gaseous CoCp(SMe2)⁺, quartet, cation of: (cyclopentadienyl)(dimethyl sulfide)cobalt | r2SCAN-D4//ωB97X-D3(BJ) (remark: the doublet is spin-contaminated, so the true gap may differ much) | change in electronic energy from quartet to doublet 0.24 eV
gaseous Fe(CO)3(py)⁺, quartet, cation of: tricarbonyl(pyridine)iron | ωB97M-V//ωB97X-D3(BJ) (remark: a ground state's spin is unsure) | change in electronic energy from quartet to doublet 0.12 eV
gaseous Ni(OH)(iPr-amd)⁺, quartet, cation of: (N,N'-diisopropylacetamidinato)(hydroxo)nickel | PBE0-D3(BJ)//ωB97X-D3(BJ) (remark: the doublet is spin-contaminated, so the true gap may differ much; a ground state's spin is unsure) | change in electronic energy from quartet to doublet 0.09 eV